Calculated properties

* monoclinic Th4SiPTe2 (#10): r2SCAN+rVV10 plasma frequency 3.21 eV, rms Fermi velocity 4.02 ×10⁵ m/s, resistivity times mean free path 20.8 ×10⁻¹⁶ Ω m², lowest plasma frequency 2.04 eV, highest plasma frequency 3.78 eV, resistivity times mean free path along best axis 15.5 ×10⁻¹⁶ Ω m²